Computed values

Ca8Al (I4/mmm) by r2SCAN -> formation energy -0.01 eV/atom
Fr1 Li2 P1 (Pmmn) by r2SCAN+rVV10 -> volume 25.4 Å³/atom